First-principles data

[r2SCAN+rVV10 on rev-vdW-DF2 geometries] adsorbate-free Co(0001) surface, ordered monolayer of the carboxylic acid C12H24O2 (R-COOH → RCOO* + ½ H2, R = undecyl), 3.81 molecules per square nanometre, with 1 in the computational cell (remark: not checked against measurements): reaction energy per molecule (from the uncoated surface and the gas, negative if favourable) = -1.94 eV, work function of the uncoated surface = 5.12 eV
[optB88-vdW on rev-vdW-DF2 geometries] adsorbate-free Cu(111) surface, ordered monolayer of the phosphonic acid C18H39O3P (R-PO(OH)2 → RPO3* + H2, R = octadecyl), 4.55 molecules per square nanometre, with 1 in the computational cell (remark: not checked against measurements): reaction energy per molecule (from the uncoated surface and the gas, negative if favourable) = -2.89 eV
[r2SCAN+rVV10 on rev-vdW-DF2 geometries] bare TiN(100) surface, ordered monolayer of the carboxylic acid C13H26O2 (R-COOH → RCOO* + ½ H2, R = dodecyl), 3.74 molecules per square nanometre, with 1 in the computational cell (remark: not checked against measurements): reaction energy per molecule (from the uncoated surface and the gas, negative if favourable) = -3.48 eV, work function of the uncoated surface = 2.80 eV
[rev-vdW-DF2] bare W(110), ordered monolayer of the carboxylic acid C3H6O2 (R-COOH → RCOO* + ½ H2, R = ethyl), 4.04 molecules per nm², 2 per cell (remark: not checked against measurements): reaction energy per molecule (from the uncoated surface and the gas, negative if favourable) = -2.25 eV, reaction energy per area (from the uncoated surface and the gas, negative if favourable) = -9.1 eV/nm², work function of the uncoated surface = 5.08 eV
[optB88-vdW on rev-vdW-DF2 geometries] hydroxylated α-Al2O3(0001), with 15.3 bridging OH per nm², ordered monolayer of the aminosilane C8H21NSi (O-H* + R-SiMe2(NMe2) → O-SiMe2R* + HNMe2, R = butyl), 2.04 molecules per nm², 2 per cell (remark: not checked against measurements): reaction energy per molecule (from the uncoated surface and the gas, negative if favourable) = -0.85 eV
[optB88-vdW on rev-vdW-DF2 geometries] bare (-111) surface of the monoclinic polymorph of HfO2, ordered monolayer of the carboxylic acid C12H24O2 (R-COOH → RCOO* + H*, R = undecyl, H* on a surface anion), 2.29 molecules per square nanometre, with 1 in the computational cell (remark: not checked against measurements): reaction energy per molecule (from the uncoated surface and the gas, negative if favourable) = -3.74 eV
[optB88-vdW on rev-vdW-DF2 geometries] adsorbate-free Mo(110) surface, ordered monolayer of the thiol C18H38S (R-SH → RS* + ½ H2, R = octadecyl), 3.58 molecules per square nanometre, with 1 in the computational cell (remark: not checked against measurements): reaction energy per molecule (from the uncoated surface and the gas, negative if favourable) = -4.55 eV
[optB88-vdW on rev-vdW-DF2 geometries] α-cristobalite SiO2(101) with 4.9 single silanols per nm², ordered monolayer of the aminosilane C10H12F5NSi (O-H* + R-SiMe2(NMe2) → O-SiMe2R* + HNMe2, R = pentafluorophenyl), 2.45 molecules per nm², 2 per cell (remark: not checked against measurements): reaction energy per molecule (from the uncoated surface and the gas, negative if favourable) = -1.27 eV
[optB88-vdW on rev-vdW-DF2 geometries] bare Cu2O(111) surface, ordered monolayer of the phosphonic acid C12H11O3P (R-PO(OH)2 → RPO3H* + H*, R = biphenyl-4-yl, H* on a surface anion), 4.84 molecules per square nanometre, with 3 in the computational cell (remark: not checked against measurements; a non-stoichiometric surface may be more stable; not every molecule is bonded to the surface; protons moved, so the layer isn't quite the equation's product; includes a rearrangement of the surface): reaction energy per molecule (from the uncoated surface and the gas, negative if favourable) = -2.97 eV
[rev-vdW-DF2] adsorbate-free Ru(0001) surface, ordered monolayer of the carboxylic acid C13H10O2 (R-COOH → RCOO* + ½ H2, R = biphenyl-4-yl), 4.54 molecules per square nanometre, with 2 in the computational cell (remark: not checked against measurements): reaction energy per molecule (from the uncoated surface and the gas, negative if favourable) = -2.00 eV, reaction energy per area (from the uncoated surface and the gas, negative if favourable) = -9.1 eV/nm², work function of the uncoated surface = 5.38 eV
[r2SCAN+rVV10 on rev-vdW-DF2 geometries] adsorbate-free Pt(111) surface, ordered monolayer of the thiol C4H10S (R-SH → RS* + ½ H2, R = butyl), 4.28 molecules per square nanometre, with 2 in the computational cell (remark: not checked against measurements): reaction energy per molecule (from the uncoated surface and the gas, negative if favourable) = -1.94 eV, work function of the uncoated surface = 5.84 eV
[r2SCAN+rVV10 on rev-vdW-DF2 geometries] adsorbate-free anatase TiO2(101), ordered monolayer of the thiol C6H6S (R-SH → RS* + H*, R = phenyl, H* on a surface anion), 5.17 molecules per square nanometre, with 2 in the computational cell (remark: not checked against measurements): reaction energy per molecule (from the uncoated surface and the gas, negative if favourable) = -0.77 eV
[rev-vdW-DF2] bare monoclinic WO3(001), ordered monolayer of the thiol C6H6S (R-SH → RS* + H*, R = phenyl, H* on a surface anion), 1.84 molecules per nm², 1 per cell (remark: not checked against measurements; protons moved, so the layer isn't quite the equation's product): reaction energy per molecule (from the uncoated surface and the gas, negative if favourable) = -1.05 eV, reaction energy per area (from the uncoated surface and the gas, negative if favourable) = -1.9 eV/nm²
[r2SCAN+rVV10 on rev-vdW-DF2 geometries] adsorbate-free Ta(110) surface, ordered monolayer of the phosphonic acid C6H7O3P (R-PO(OH)2 → RPO3H* + ½ H2, R = phenyl), 5.21 molecules per square nanometre, with 2 in the computational cell (remark: not checked against measurements; a proton has passed between the heads, so the equation gives their average form): reaction energy per molecule (from the uncoated surface and the gas, negative if favourable) = -3.39 eV
[rev-vdW-DF2] adsorbate-free Au(111) surface, ordered monolayer of the thiol C11H24S (R-SH → RS* + ½ H2, R = undecyl), 4.58 molecules per square nanometre, with 1 in the computational cell (remark: not checked against measurements; without the metal adatoms that real thiolates bind; without the herringbone reconstruction): reaction energy per molecule (from the uncoated surface and the gas, negative if favourable) = -1.43 eV, reaction energy per area (from the uncoated surface and the gas, negative if favourable) = -6.6 eV/nm²
[BEEF-vdW on rev-vdW-DF2 geometries] H:Si(100)-(2×1) with one Si–H bond per dimer atom, ordered monolayer of the alkyne C20H38 (Si-H* + R-C≡CH → Si-CH=CHR*, R = octadecyl), 3.38 molecules per square nanometre, with 2 in the computational cell (remark: not checked against measurements): reaction energy per molecule (from the uncoated surface and the gas, negative if favourable) = -2.75 eV
[optB88-vdW on rev-vdW-DF2 geometries] bare monoclinic ZrO2(-111), ordered monolayer of the amine C8H19N (R-NH2 → RNH2*, R = octyl), 2.25 molecules per nm², 1 per cell (remark: not checked against measurements): reaction energy per molecule (from the uncoated surface and the gas, negative if favourable) = -2.26 eV